DFT results

| Crystal | Space group | Functional | Calculated widest band gap in the vicinity of the Fermi level [eV] | Calculated E$_{gap}$ (HOMO-LUMO) [eV] |
|---|---|---|---|---|
| Ge$_{5}$Si$_{7}$ | Cm | GFN1-xTB (tight binding) | 0.303 | 0.303 |